Calculated properties

With GGA-PBEsol, we obtain for Hf2 Ni1 Si2 (C2/m) (-2.4% biaxial strain in the (001) plane) a volume of 14.8 Å³ per atom. With r²SCAN, we obtain for Mo1 Ni1 Ru2 (P4/mmm) a bulk modulus of 297 GPa. With MS-B86bl, we obtain for SrMoPO2 (P4/mmm) a density of states within about 0.2 eV of the Fermi level of 0.318 states/eV per atom. With PET-OMat-S (machine-learned potential), we obtain for Ag3 Ga2 La1 O6 (C2/m) (-2% uniaxial strain along [100]) a volume of 14.4 Å³ per atom. Calculations on Ag2 As1 Ca1 P1 Sr1 (P-3m1) (-1.5% biaxial strain in the (0001) plane) with HSE yield a computed band gap of 0.66 eV. Calculations on Pb5 S2 Se2 Te1 (C2/m) (-1.5% uniaxial strain along [010]) with HSE yield a longest distance from S to its first shell of neighbours of 3.110 Å and a mean transverse strain of 0.118 %. Calculations on CuCd2ScTe4 (I-42m) with LDA yield a hole mass (harmonic mean over directions) of 1.644 m_e. With LDA, we obtain for Fe6SiC2F6 (P-31m) (on the lattice of Ti6SiC2F6) a computed band gap of 0.00 eV. With r²SCAN, we obtain for CsCl-type FeSi (remark: doubtful) a mean Fermi velocity of 1.529 10⁵ m/s. With evGW@r2SCAN, we obtain for C2H4N2S2 (P21/c) a computed band gap of 4.62 eV. With PET-MAD-S 1.6 (machine-learned potential), we obtain for Na2 P1 Rb1 (R3m) a bulk modulus of 15 GPa. With MACE-MPA-0 (machine-learned potential), we obtain for ordered MgTe<sub>0.2</sub>Se<sub>0.8</sub> (Immm) a shear modulus (Hill average) of 37.17 GPa, a Young's modulus (Hill average) of 91.91 GPa, a Poisson's ratio (Hill average) of 0.236, a longitudinal speed of sound in a polycrystal of 5.023 km/s, a transverse speed of sound in a polycrystal of 2.951 km/s and an elastic Debye temperature of 347.6 K. Calculations on Ca1 Cu1 O1 Se1 (P4/nmm) with SevenNet-0 (machine-learned potential) (remark: without LO-TO splitting) yield a highest zone-center phonon frequency of 475 cm⁻¹. Calculations on Al2 O6 Sr1 Zr1 (R32) with HSE yield a computed band gap of 5.13 eV. Calculations on Br2 Cl2 H2 Li1 Rb1 (C2) (-2.4% uniaxial strain along [010]) with GGA-PBEsol yield a mean electron effective mass of 0.41 electron masses. With r²SCAN, we obtain for NbW3Mo (Fmm2) (at 4 GPa) a density of states within about 0.2 eV of the Fermi level of 0.411 states/eV per atom. Calculations on F6 Ga1 In1 Ni1 (P312) with rMS-RPBEl (remark: doubtful: it includes the strain energy of another functional's geometry) yield a formation energy of -2.01 eV per atom. Calculations on In1 N1 Sc1 Ti2 (P4/mmm) with BEEF-vdW yield an elastic constant C33 of 216.3 GPa, an elastic constant C44 of 73.22 GPa, a Poisson's ratio (Hill average) of 0.294, a longitudinal speed of sound in a polycrystal of 6.205 km/s, a transverse speed of sound in a polycrystal of 3.352 km/s and an elastic Debye temperature of 443.4 K. Calculations on RuIr (P-3m1) with r²SCAN yield a mean Fermi velocity of 5.378 10⁵ m/s. Calculations on Ba1 Fe1 La1 Mg2 (P4/mmm) with BEEF-vdW yield a formation energy of 0.09 eV per atom. With r2SCAN-L, we obtain for Ag1 Nb6 Pd3 (Amm2) (remark: doubtful: it includes the strain energy of another functional's geometry) a formation energy of -0.15 eV per atom. Calculations on Co1 Ir1 Sc2 (P4/mmm) with N12 yield a net magnetic moment of 0.06 μB per atom. With PET-OMat-S (machine-learned potential), we obtain for MnFe2Co4Pd2 (P3m1) an elastic constant C11 of 184.3 GPa, an elastic constant C12 of 44.55 GPa, an elastic constant C13 of 92.05 GPa, an elastic constant C33 of 285.0 GPa and an elastic constant C44 of -13.57 GPa. With PET-OMAD-S (machine-learned potential), we obtain for C1 Ge5 Si5 Ta1 (P3m1) a volume of 19.4 Å³ per atom. Calculations on Nb3V2Te4 (Cm) (on the lattice of Ta2Nb3Te4) with GGA-PBEsol yield a computed band gap of 0.00 eV. With PET-OMAD-S (machine-learned potential), we obtain for Be1 Hg1 Se4 Si1 (I-4) (on the lattice of BeHgGeSe4) a bulk modulus of 39 GPa. With PET-MAD-S 1.6 (machine-learned potential), we obtain for C2 Ta1 V2 (R-3m) (-0.8% biaxial strain in the (11-20) plane) an energy relative to the unstrained cell of 2.291 meV/atom and a mean in-plane stress, positive in tension of -4.344 GPa. Calculations on C<sub>5</sub>H<sub>9</sub>NO<sub>6</sub>S (P-1) (+1.5% uniaxial strain along [001]) with LDA (remark: doubtful) yield a mean electron effective mass of 6.24 electron masses. Calculations on Ag2 Fe3 Ge1 (R-3m) with PET-OMat-S (machine-learned potential) (remark: not the ground state) yield a formation energy of 0.19 eV per atom. Calculations on Co1 Fe2 Ni3 Pt2 (Pmmm) (-1.5% uniaxial strain along [100]) with EAM (force field) yield an energy relative to the unstrained cell of 0.476 meV/atom and a uniaxial stress, positive in tension of -0.807 GPa. With HSE06+D3, we obtain for C3H9BrSn (P21/m) a volume of 12.8 Å³ per atom. With LDA, we obtain for Br2 H6 S1 Se1 (R3m) (+1% biaxial strain in the (0001) plane, other dimensions held) a hole mass (harmonic mean over directions) of 0.843 m_e.